Simulation summary

## Y2S2Se (Immm)
LDA results
mean electron effective mass: 0.39 electron masses

## HfPt2S6 (No. 148)
vdW-DF3-opt1 results
mean electron effective mass: 1.02 electron masses